Calculated properties

When the reaction of SiF(SiH3)3 with H2O in water to give HF and Si(OH)(SiH3)3 (undissociated molecules at 1 mol/L in pure water, no explicit solvent) is calculated with LC-ωPBE-D3(BJ)/SMD//B3LYP-D4 (remark: checked against only a few measurements; the continuum hydrates HF too weakly), the free-energy change ΔG from reactants to products at 25 °C is 29.7 kJ/mol.
We ran r2SCAN on P substituting for Ni at the coincidence interface of NiAl(110) with Ta-terminated WC-type TaN(0001) (most stable site, one solute atom per 1.51 nm², matched at 13:20 surface cells, rotated by 16.1°, TaN strained by 1.5% and -0.6%) (remark: an idealized interface, with no sites tried inside the TaN) and found that its nearest Ni neighbor distance of the P solute is 2.17 Å, its nearest Al neighbor distance of the P solute is 2.34 Å, its nearest Ta neighbor distance of the P solute is 2.39 Å, its Q_Bader(P solute) is -1.86 e and its atomic volume of the P solute (Voronoi) is 13.3 Å3.
When a C atom (bonded to F and 2 C, and to Co of the surface) of intact adsorbed hexafluorobutadiene on uncovered (0001) face of cobalt (coverage 1.19 per nm²) is calculated with RPBE ΔSCF on r2SCAN+rVV10 geometries (remark: not checked against measurements), the core-level C 1s binding-energy shift (relative to C bonded to 2 C and F in gaseous C4F6, after adding the adsorbate-free surface's work function) is -2.95 eV.
We ran r2SCAN+rVV10 on the reaction O-SiH3* + N2H4 → O-SiH2(NHNH2)* + H2 (co-reactant's ligand exchange; following O-H* + SiH3(NiPr2) → O-SiH3* + HNiPr2; the grafted Si is bonded to one O of the surface) on α-cristobalite SiO2(101) with 4.9 single Si-OH groups per nm² (1.63 nm² cell) and found that its formed Si-N bond length in the final state (FS) is 1.74 Å and its formed H-O bond length in the final state (FS) is 1.00 Å.
We ran r2SCAN+rVV10 on atomic F adsorbed on bare zinc-blende ZnS(110) (coverage 0.82 per nm²) (remark: this method missed its lab check; a bond of the surface opens) and found that its adsorption energy (negative if bound) is -2.75 eV and its energy of adsorption from half an isolated F2 molecule is -1.89 eV.
We ran HSE06 on r2SCAN geometries on 3C-SiC (space group F-43m) doped with 1.8×10²¹ cm⁻³ P occupying 3.7% of the C sites (periodic array of neutral dopants, at the undoped r2SCAN lattice, no spin-orbit coupling) (remark: not checked against measurements) and found that its impurity scattering potential for electrons (rms matrix element times cell volume) at q = 0.96 Å⁻¹ and 0.89 eV from the conduction band edge is 46 eV Å³.
We ran harmonic transition-state theory on rev-vdW-DF2 on RuCl2(CO)3* + Zn(C2H5)* → Zn(C2H5)Cl* + RuCl(CO)3* on Ru(0001) (remark: this method missed its lab check on barriers; only an estimate, as no saddle converged; a reactant or product has no intact minimum) and found that its log10 k_fwd (s⁻¹ per site, unit coverages) at 200 °C is 2.0, its log10 k_fwd (s⁻¹ per site, unit coverages) at 300 °C is 3.8 and its log10 k_fwd (s⁻¹ per site, unit coverages) at 400 °C is 5.0.
When aqueous [WO2(C6H5O7)(OH)]²⁻ (distorted octahedral, singlet, ligand bound by 1 alcohol O and 2 carboxyl O, protonated at carboxyl O; ligand, in any protonation state: citrate) is calculated with B3LYP-D4/C-PCM with no outer waters, the bond length from W to the ligand's alcohol O is 1.959 Å, the shortest W–ligand bond distance among the carboxyl O donors is 2.228 Å, the length of the longest tungsten–carboxyl oxygen bond is 2.276 Å, the W–oxo bond length is 1.750 Å and the W–OH distance is 1.941 Å.
We ran LAK + defect scattering theory on silicon substituting for aluminum in Al3Nb in I4/mmm, no. 139 (the 2b Al site, D022 structure) (remark: not checked against measurements; only the initial slope, as a whole at.% may add far less; may not be converged with the cell's size) and found that its orientationally averaged specific residual resistivity (dilute limit) is 16.6 μΩ cm per at.%.
We ran RPBE on sigma-9 (114)[1-10] symmetric tilt grain boundary in bcc Mo containing Re (one solute atom per 0.84 nm²) (remark: only its sign in r2SCAN was checked against measurements) and found that its ΔW_sep per solute atom (Rice-Wang), solute at the most stable site of either fracture surface, negative for embrittlement is 0.42 eV.
We ran ωB97X-D3(BJ) on gaseous SbH2Cl⁺ (doublet, rearranged, cation of: chlorodihydridoantimony) and found that its highest Hirshfeld spin population among the hydrogen atoms is 0.02 and its Hirshfeld spin population on the Cl atom is 0.04.
When the reaction SiH3CH3(g) → SiH3* + CH3* (dissociative adsorption) at the two atoms of one dimer (bare Ge and bare Ge) on otherwise H-covered Ge(001) with a (2×1) reconstruction (2.56 nm² cell) is calculated with HSE06-D3(BJ)//r2SCAN+rVV10 (remark: not checked against measurements), the adsorption energy before reaction (negative if bound) is -0.61 eV and the reaction energy relative to the separated reactants is -1.70 eV.